{"compound": "SrMgAg2In2", "space_group": "P-3m1", "method": "optB86b-vdW", "average DOS within approximately ±0.2 eV of the Fermi level [states/eV per atom]": 0.436}
{"compound": "ZnHg3S4", "space_group": "No. 38", "system": "constrained to the ZnHg3Se4 lattice", "method": "PET-OMAD-S (machine-learned potential)", "remark": "without LO-TO splitting", "highest optical phonon frequency at Γ [cm^-1]": 249}